First-principles data

Crystal & Space group & Functional & Result \\
\hline
Ni5ZnAl6 & Cmmm & DFT (r2SCAN) & mean atomic volume 12.1 A^3/atom \\
ordered Ti$_3$Ga$_{1.5}$Al$_{0.5}$ & P2$_1$/m & DFT (r2SCAN) & density of states at the Fermi level 0.49 per eV per atom \\